B2GP-PLYP-D3(BJ)//ωB97X-D3(BJ) gives the ionizing electron–GeCl3(O2CH) collision in the gas phase that yields the GeCl3 cation, a neutral O2CH fragment and 2 free electrons (remark: not checked against measurements) a thermochemical threshold energy at 0 K of 12.46 eV. r2SCAN+rVV10 gives BuPO3H2 adsorbed on Si(100)-(2×1), with one OH and one H on each dimer, and every OH on the same side of the row (coverage 0.42 per nm², intact) a deformation energy of the surface of 0.25 eV, a deformation energy of the adsorbate of 0.16 eV, an interaction energy of the deformed adsorbate and surface of -1.60 eV and a nonlocal dispersion term of the adsorption energy of -0.38 eV. ωB97M-V/SMD//B3LYP-D4 gives F⁻-induced Si–N scission of Si(OSiH3)2(OH)-NHSiH3 (SiON cluster model) in water (3 added explicit waters, c(etchant) = 1 mol/L, along the associative path) (remark: this method missed its lab check) an electronic energy of the reactant complex relative to the separated reactants of -52.9 kJ/mol, an electronic energy of the first transition state relative to the separated reactants (Si-F forms) of -46.0 kJ/mol, an electronic energy of the first intermediate relative to the separated reactants (adduct) of -66.5 kJ/mol, an electronic energy of the second transition state relative to the separated reactants (H transfer) of -10.1 kJ/mol, an electronic energy of the second intermediate relative to the separated reactants (adduct) of -21.6 kJ/mol and an electronic energy of the third transition state relative to the separated reactants (H transfer) of -16.8 kJ/mol. PBEsol on rescaled RPBE geometries predicts that the C–vacancy complex in Fe [Im-3m, #229] (ferromagnetic phase) (remark: not checked against measurements) has a log10 of the vacancies per host atom needed to trap half of the C (100 °C) of -14.3, a log10 of the vacancies per host atom needed to trap half of the C (400 °C) of -8.2 and a log10 of the vacancies per host atom needed to trap half of the C (800 °C) of -5.3. harmonic transition-state theory on optB88-vdW//rev-vdW-DF2 gives the reaction Ru(PhEt)* → Ru(cyclo[C(CHCH3)CHCHCHCHCH])* + H* on Ru(0001) (PhEt: ethylbenzene) (remark: the same calculation in rev-vdW-DF2 missed its lab check on barriers) a log10 of the forward rate constant in s⁻¹ (200 °C) of 4.7, a log10 of the forward rate constant in s⁻¹ (300 °C) of 6.1, a log10 of the forward rate constant in s⁻¹ (400 °C) of 7.1 and a log10 of the backward rate constant in s⁻¹ (300 °C, per site at unit coverages) of 2.8. r2SCAN+rVV10 gives H adsorbed on clean NiAl(110), coverage 13.0 nm⁻² (periodic surface cell, 0.92 nm² in area) (remark: from a provisional projection) a mean ICOHP of the intact back bonds to Ni before the modification (surface Al bonded to 1 H of the added atoms) of -1.42 eV and a mean ICOHP of the intact back bonds to Ni after the modification (surface Al bonded to 1 H of the added atoms) of -1.29 eV. PBEsol ΔSCF on r2SCAN+rVV10 geometries predicts that a Cl atom (in C4H9Cl2HfO; bonded to Hf; one of 2 alike) of the adsorbed product of the step O-HfCl3* + tBuOH → O-HfCl2(OtBu)* + HCl (earlier: HfCl4 binds at O-H and loses Cl as HCl) on (101) face of alpha-cristobalite SiO2 carrying 4.9 hydroxyls per square nanometre as single silanols (areal coverage of 0.61 per square nanometer) (remark: its lab check passed, but had no case like this; the product may have lower forms) has a core-level Cl 2p3/2 binding energy (from the vacuum level of the adsorbate-free surface, calibrated to one measured line) of 204.39 eV. HSE06-D3//r2SCAN+rVV10 gives NF3/a-Al2O3 (7.2 F nm⁻²) (non-dissociative adsorption, θ = 0.90 nm⁻²) (remark: not checked against measurements; partly dissociated, with a bond stretched by over 18%; one small patch, and a learned potential made the glass; the surface is metastable, as it has a lower form; at best metastable, as a reacted form is lower in r2SCAN+rVV10) an adsorption energy (negative if bound) of -0.19 eV. r2SCAN on HSE06 geometries predicts that interstitial N in 3C-SiC [F-43m] (3C polytype, charge 0, spin 1/2, about C2v symmetry, nucleus: Si with 1 N at 1.70 Å and 3 C at 1.85 to 1.90 Å, 2.52 Å from the atom with the most spin, mean of 2 alike) (remark: the isotropic part lacks core polarization) has an isotropic ²⁹Si hyperfine coupling a of -79.6 MHz and an axial ²⁹Si hyperfine coupling b (A∥ = a + 2b) of -4.51 MHz. ωB97M-V/SMD//B3LYP-D4 with no outer waters gives [Mg(HO2)(OH)(H2O)3]⁰(aq) (trigonal bipyramidal, singlet, ligand bound by 1 O, protonated at O; ligand, in any protonation state: peroxide) a Wiberg bond order from Mg to the ligand's O of 0.14, a Wiberg bond order from Mg to hydroxide of 0.16, a lowest Wiberg bond order from Mg to water of 0.08 and a highest Wiberg bond order from Mg to water of 0.10. DFT-PBEsol gives CaHfO3 (perovskite) ((001) epilayer with -1% biaxial strain, sp. gr. P21/m, pseudocubic a ≤ b) (remark: the same calculation in PBEsol on the r2SCAN+rVV10 structure missed its lab check) an optical permittivity along a of 4.46, an optical permittivity along b of 4.39 and an optical permittivity along c of 4.48. TASK gives near-interface oxygen vacancy in a-HfO2/a-Al2O3 (1.9 Å from interface 2 in a-Al2O3, coordinated by 3 Al and 1 Hf) (remark: one site in one model; a nearby site is lower; a lower state of another sort isn't counted; not converged with the cell's size; a lower structure may be missing; the same calculation in HSE06 missed its lab check) an effective correlation energy U (charge +1) of -1.38 eV. r2SCAN+rVV10 gives the reaction Ru(tmm)(CO)3 → Ru(tmm)(CO)2* + CO* (Ru(tmm)(CO)3 = tricarbonyl(trimethylenemethane)ruthenium) at a full inhibitor layer of aniline (bound by aniline → C6H6N* + H*; 4.5 per nm²), less one molecule per cell, on clean C54-TiSi2(001) surface (1.57 nm² of surface per supercell) (remark: not checked against measurements; a spectator ligand has slipped on or left its metal; other bonds change too; the inhibitors move aside, over an unknown barrier; the slab has a lower form) a reaction energy (from the separated reactants to the adsorbed products) of 0.34 eV. DFT-r2SCAN gives a Zn atom (bonded to 4 O; 2.91 Å from the defect) at interstitial H (charge -1; as H on metal; nearest metals In at 2.1 Å, In at 2.2 Å, In at 2.2 Å, In at 2.9 Å and Zn at 2.9 Å) in amorphous mixed oxide of indium, gallium and zinc in the atomic proportions 5:1:6 (remark: not checked against measurements; a learned potential made the glass; usually not the lowest form at this charge; without the cell's charged background, about 0.2 eV higher per unit of positive charge; with the core hole its sign may differ) an initial-state Zn 1s binding-energy shift (relative to its element's mean in the defect-free film) of 0.25 eV and an initial-state Zn 1s binding-energy shift (relative to the same atom without the defect) of 0.09 eV. RPBE gives the Au adatom on Au-terminated fluorite AuAl2(100) (unreconstructed surface, lowest-energy termination) (remark: the same calculation in r2SCAN missed its lab check on pure metals' adatoms; its lowest form is Al vacancy plus Al adatom plus Au adatom; this ideal face wouldn't be stable in equilibrium) a migration barrier of 0.84 eV and a migration barrier counted from the lowest metastable state on its path of 0.78 eV. rev-vdW-DF2 predicts that the elementary step SiH2F* → SiH2* + F* on the Si-terminated (011) surface of MnP-type RhSi (axes b < a < c) has a F-Si distance in the transition state (breaking bond) of 2.02 Å, a magnitude of the transition state's imaginary frequency (rigid slab) of 106 cm-1, a net Bader charge on the adsorbate in the transition state of -0.16 e and a zero-point correction to the forward barrier of -0.02 eV.